DFT results

PbSe(100)/orthorhombic BaTiO3(100) interface
functional: r2SCAN+rVV10 with HSE06 band edges
remark: this method missed its lab check
conduction band lineup (PbSe measured from BaTiO3): -0.59 eV